| crystal | space group | case | theory | remark | result |
|---|---|---|---|---|---|
| La3Tl3S3TeSe2 | Cm | +3.6% shear strain between [100] and [010] | HSE06 | - | computed direct band gap 2.520 eV; strain energy 2.970 meV per atom; shear stress τ 0.823 GPa |
| mitrofanovite Pt3Te4 | R-3m | - | r2SCAN+rVV10 | - | heat of formation -0.26 eV per atom |
| Pt₃TaSc₂ | Immm, orthorhombic | - | HSE06 | - | lowest zone-center optical phonon frequency (negative if imaginary) 61.62 cm^-1 |
| WNb | Imma, orthorhombic | - | r2SCAN | - | volume 16.7 Å³ per atom |
| ordered In₀.₅Al₀.₅P | P4̄m2, tetragonal | - | r2SCAN | without LO-TO splitting | ω_max(Γ) 430 cm^-1 |
| SnPb₄STe₄ | R3̄m, rhombohedral | - | r2SCAN+rVV10 | - | volume 32.0 Å³ per atom |
| ZnAu₂Ni | P4/mmm, tetragonal | - | r2SCAN | - | volume 14.7 Å³ per atom |
| TiZn2 | P-62m | - | SevenNet-0 (machine-learned potential) | - | heat of formation -0.21 eV per atom |
| Mg₂SrAs₂O₈ | R3̄, rhombohedral | - | PBEsol | - | average ε_∞ 3.279; isotropically averaged refractive index n(λ → ∞) 1.811; n_e − n_o -0.021 |
| HfZr2Ru3Fe3Si3 | Imm2 | - | r2SCAN | - | heat of formation -0.52 eV per atom |
| Zn2STe | P3m1 | - | r2SCAN | without LO-TO splitting | ω_max(Γ) 328 cm^-1 |
| Sc2SiGeSe6 | R3 | -1.5% biaxial strain in the (0001) plane | r2SCAN+D3(BJ) | - | computed bandgap energy 1.32 eV |